Relaxed structures from a DFT study of the aqueous equilibrium [Rh(NH3)(H2O)5]³⁺ + NH3 ⇌ [Rh(NH3)2(H2O)4]³⁺ + H2O

They can include metastable forms and fragments. Learned potentials proposed many of the starting structures.

A dissolved species (14 H, 2 N, 4 O and 1 Rh atoms, charge +3, singlet), relaxed in B3LYP-D4 in a continuum of water:
21
pbc="F F F"
Rh 0.02 0.082 -0.021
N 0.058 -0.19 1.99
H 0.518 -1.071 2.244
H 0.583 0.572 2.435
H -0.881 -0.2 2.406
N -1.031 -1.64 -0.243
H -0.477 -2.458 0.037
H -1.31 -1.779 -1.221
H -1.889 -1.641 0.321
O 1.759 -1 -0.141
O -1.694 1.201 0.121
O -0.034 0.401 -2.096
O 1.122 1.849 0.253
H 0.584 2.655 0.148
H 1.991 -1.248 -1.056
H -2.128 1.331 -0.743
H 0.322 -0.332 -2.63
H 0.473 1.19 -2.362
H -2.386 0.856 0.715
H 1.866 1.945 -0.368
H 2.534 -0.521 0.208

A dissolved species (14 H, 2 N, 4 O and 1 Rh atoms, charge +3, singlet), relaxed in B3LYP-D4 in a continuum of water:
21
pbc="F F F"
Rh -0.006 -0.077 0.041
N -0.175 1.93 -0.201
H 0.563 2.439 0.3
H -0.119 2.2 -1.19
H -1.075 2.269 0.158
N 1.772 -0.058 -0.938
H 2.456 0.571 -0.501
H 1.662 0.235 -1.915
H 2.18 -1 -0.942
O 0.95 0.14 1.844
O 0.193 -2.158 0.255
O -1.824 -0.116 1.091
O -0.947 -0.327 -1.763
H -0.852 -1.226 -2.128
H -0.624 -2.65 0.057
H -2.581 0.26 0.606
H 1.642 0.826 1.884
H 0.33 0.348 2.568
H 0.453 -2.426 1.155
H -2.091 -1.021 1.332
H -1.907 -0.161 -1.711

A dissolved species (14 H, 2 N, 4 O and 1 Rh atoms, charge +3, singlet), relaxed in B3LYP-D4 in a continuum of water:
21
pbc="F F F"
Rh -0.022 0.028 -0.019
N 1.979 -0.101 -0.326
H 2.441 -0.66 0.4
H 2.4 0.835 -0.309
H 2.202 -0.524 -1.234
N -0.178 -1.989 -0.177
H 0.391 -2.472 0.527
H 0.126 -2.317 -1.101
H -1.149 -2.295 -0.049
O -2.101 0.171 0.249
O -0.304 0.167 -2.046
O 0.186 2.112 0.133
O 0.306 -0.184 1.996
H -2.4 1.091 0.365
H -2.443 -0.315 1.021
H -1.246 0.114 -2.294
H 0.025 1.002 -2.429
H -0.269 2.599 -0.577
H -0.163 2.475 0.967
H 0.733 0.594 2.4
H -0.514 -0.331 2.503

A dissolved species (14 H, 2 N, 4 O and 1 Rh atoms, charge +3, singlet), relaxed in B3LYP-D4 in a continuum of water:
21
pbc="F F F"
Rh 0.052 0.033 -0.013
N 0.129 -0.203 1.999
H 0.691 0.546 2.419
H -0.804 -0.162 2.424
H 0.555 -1.097 2.27
N -0.971 -1.713 -0.19
H -0.395 -2.508 0.108
H -1.243 -1.88 -1.165
H -1.829 -1.728 0.374
O 1.792 -1.041 -0.176
O -1.669 1.125 0.223
O 0.011 0.251 -2.101
O 1.147 1.812 0.206
H 0.615 2.618 0.086
H 2.024 -1.249 -1.101
H -1.745 1.848 -0.426
H 0.566 0.987 -2.415
H -0.879 0.421 -2.461
H -2.506 0.627 0.164
H 1.89 1.891 -0.42
H 2.568 -0.58 0.195

A dissolved species with 12 outer waters (38 H, 2 N, 16 O and 1 Rh atoms, charge +3, singlet), relaxed in B3LYP-D4 in a continuum of water:
57
pbc="F F F"
Rh 0.227 -0.566 -0.054
N 2.192 -0.554 -0.572
H 2.788 -0.954 0.159
H 2.513 0.404 -0.738
H 2.339 -1.096 -1.437
N 0.087 -2.484 -0.723
H 0.324 -3.133 0.032
H 0.738 -2.656 -1.506
H -0.862 -2.713 -1.037
O -1.829 -0.586 0.433
O -0.18 0.17 -1.926
O 0.413 1.406 0.662
O 0.734 -1.344 1.784
H -2.326 0.235 0.166
H -1.945 -0.678 1.416
H -0.896 -0.332 -2.42
H -0.491 1.115 -1.85
H -0.095 2.026 0.068
H 0.066 1.505 1.591
H 1.383 -0.754 2.289
H -0.066 -1.387 2.363
O 2.265 0.27 3.158
H 2.73 0.913 2.57
H 2.925 -0.082 3.803
O 2.07 -2.378 -2.886
H 1.399 -2.381 -3.616
H 2.666 -3.117 -3.077
O -3.05 -2.532 -1.146
H -3.998 -2.711 -1.062
H -2.832 -1.867 -0.457
O -3.314 1.543 -0.317
H -3.792 1.964 0.416
H -4.002 1.274 -0.948
O -1.607 -0.856 3.062
H -2.161 -1.224 3.766
H -1.271 0.021 3.367
O -1.977 -1.231 -3.244
H -2.634 -0.713 -3.734
H -2.481 -1.741 -2.555
O 3.08 2.082 1.265
H 3.193 2.992 1.577
H 2.153 2.029 0.95
O -0.194 1.44 3.283
H -0.299 2.262 3.785
H 0.711 1.1 3.485
O 0.051 -2.408 -4.721
H 0.177 -1.854 -5.506
H -0.713 -2.009 -4.245
O -0.967 2.607 -1.232
H -1.908 2.458 -0.992
H -0.886 3.497 -1.656
O 4.088 -0.701 4.956
H 4.273 -1.648 4.85
H 3.806 -0.611 5.88
O -0.617 5.039 -2.407
H -1.123 5.162 -3.227
H -0.875 5.788 -1.847
